Calculated properties

the gas-phase protolysis RhCp(CO)2 + PH3 → Rh(PH2)(CO)2 + CpH | r²SCAN-D4//ωB97X-D3(BJ) (remark: the same calculation in ωB97M-V missed its lab check on activation energies; the saddle lies below the separated products) | H(TS) − H(separated reactants) at 298 K on the singlet (S = 0) surface 69.4 kJ/mol
OH-saturated 4H-SiC(0001), each outermost Si carrying one OH, ordered monolayer of the silanetriol C11H26O4Si (O-H* + R-Si(OH)3 → O-Si(OH)2R* + H2O, R = 11-hydroxyundecyl), 4.07 molecules per nm², 1 per cell | rev-vdW-DF2 (remark: this kind of calculation missed its lab check; on the hexagonally stacked one of this polytype's two terraces; such changes were mostly too negative; the silanes aren't cross-linked; the uncoated slab has two close forms, which differ in work function) | work function shift ΔΦ on coating (vacuum-level step, excluding band bending) 0.71 eV
amorphous indium gallium zinc oxide with an atomic ratio of In:Ga:Zn = 4:1:1, In atom (bonded to 4 O at 2.03 to 2.10 Å), defect-free, quenched sample 7 | r²SCAN (remark: such values missed their lab check, which had only other elements; a learned potential made the glass) | indium-115 quadrupolar coupling C_Q 201 MHz | electric-field-gradient (EFG) asymmetry η 0.64
Al (aluminum) in Fm3̄m, cubic, randomly distributed Hf_Al substitutional defects, 12.0 per 100 lattice sites | GGA-PBEsol | root mean square deviation (RMSD) of atomic positions from the lattice sites 0.10 angstrom | maximum principal strain relative to the perfect crystal at equal volume, in any cell, ±2 percentage points 0.8 %
reaction Al(dmap)* → Al* + dmap* on Al-terminated NiAl(100), dmap: 1-dimethylamino-2-propoxide | RPBE//rev-vdW-DF2 (remark: this method puts whole depositions too far uphill) | reaction energy at infinite separation of the adsorbed species -0.09 eV
α-cristobalite SiO2(101) with 4.9 single silanols per nm², reaction O-H* + Ta(NtBu)(NEtMe)3 → O-Ta(NtBu)(NEtMe)2* + HNEtMe (first ligand exchange), 1.63 nm² cell | rev-vdW-DF2//r²SCAN+rVV10 (remark: r2SCAN+rVV10 missed its lab check on barriers; no saddle was found; the barrier from the intact adsorbed state is unknown) | effective barrier with desorption included (largest climb from any state to a later one along the reaction path) 0.38 eV
β-Si₃N₄(0001) with NH₂ and NH coverages of 6.0 and 6.0 nm⁻², etch step (*N)SiF3 + COF2(g) → *N(COF) + SiF4(g) (COF2 breaking the last Si-N back bond; once the site has reacted with 2 HF; the site also has a dative bond), 1.50 nm² cell | HSE06-D3(BJ)//r²SCAN+rVV10 with a ωB97M-V cluster correction (remark: not checked against measurements; the reference surface relaxed to a lower form) | binding energy of the reactant to the surface (negative if bound) -0.40 eV
a-InGaO (In:Ga = 1:5), O atom (bonded to 2 Ga at 1.82 to 1.85 Å), defect-free, quenched sample 5 | HSE06 on r²SCAN geometries (remark: such values missed their lab check; a learned potential made the glass) | ¹⁷O quadrupole coupling constant (C_Q) 5.77 MHz
the reaction SiH3Cl* → SiH3* + Cl* on Si-terminated Mo3Si(110) precovered with 5.9 I per nm², 1.35 nm² cell | harmonic transition-state theory on optB88-vdW//rev-vdW-DF2 (remark: the same calculation in rev-vdW-DF2 missed its lab check on clean surfaces' barriers; an adsorbed state may be short-lived) | log10 of the reverse reaction rate per site in s⁻¹ at unit coverages and 300 °C 10.8
reconstructed m-HfO₂(001) (initially bare) with 0.9 per nm² of O→2 Br substitutions, recoil ejection of HfBr from the surface, kick along the outward normal to the group HfBr as a whole with ligands that it shared with its neighbours, which has 5 Hf-O and 2 Br-Hf bonds to the surface and whose Hf lies 1.92 Å below the highest atom, 1.06 nm² cell at 0 K, one trajectory after a recoil of 20.49 eV | r²SCAN molecular dynamics | potential energy change ΔV at 14.5 fs along the trajectory 1.63 eV | potential energy change ΔV at 28.95 fs along the trajectory 3.54 eV | potential energy change ΔV at 41.56 fs along the trajectory 4.95 eV | potential energy change ΔV at 57.33 fs along the trajectory 6.44 eV | potential energy change ΔV at 76.38 fs along the trajectory 7.89 eV | potential energy change ΔV at 94.59 fs along the trajectory 9.60 eV
Si–H bond-breaking reaction of the model silicon cluster Si(SiH₃)₃-H with OH⁻ in water, 1 further explicit water, etchant at 1 mol/L, associative path | DLPNO-CCSD(T)/CBS//B3LYP-D4 plus ωB97M-V/SMD solvation (remark: this method missed its lab check; the change with temperature is unreliable; with so few waters the barrier may be far off) | lg(k/s⁻¹) per bond from Eyring theory at 80 °C and c(etchant) = 1 mol/L 2.9
Zr in P63/mmc, Ga migration by the vacancy mechanism, on Zr's site, paired with a vacancy of Zr | RPBE on r²SCAN geometries (remark: not checked against measurements) | activation energy for migration within the (001) plane 0.81 eV | upper bound on the barrier to 3D long-range migration, Em 0.91 eV | energy of the highest solute–vacancy exchange transition state above the lowest-energy solute–vacancy pair 0.81 eV | solute–vacancy binding energy (positive = attractive) 0.03 eV